First-principles data

According to PET-OMAD-S (machine-learned potential), eta-AuSn4 (Ccce) (+1.6% biaxial strain in the (010) plane, other dimensions held) has a total energy per atom referenced to zero strain of 4.971 meV atom⁻¹ and a half-trace of the in-plane stress tensor (compression negative) of 1.916 GPa.
At the PET-MAD-S 1.6 (machine-learned potential) level, monoclinic silver titanium fluoride (Ag5Ti2F13) (C2/m, No. 12) (+1.5% biaxial strain in (001), no Poisson relaxation) shows a total energy per atom referenced to zero strain of 2.674 meV atom⁻¹ and a half-trace of the in-plane stress tensor (compression negative) of 2.030 GPa.
According to PET-OMat-S (machine-learned potential), hexagonal manganese telluride (MnTe) (P63/mmc, No. 194) (+2.4% biaxial strain in (0001), no Poisson relaxation) (remark: doubtful: it relaxed to a cell whose proportions differ from the given one's by over 8%) has a total energy per atom referenced to zero strain of 9.893 meV atom⁻¹ and a half-trace of the in-plane stress tensor (compression negative) of 2.526 GPa.
At the LDA level, rhombohedral C (R-3m, No. 166) ([1-100] axis strained uniaxially by +1%) shows a total energy per atom referenced to zero strain of 2.504 meV atom⁻¹ and a stress along the uniaxial loading direction (positive for tension) of 10.06 GPa.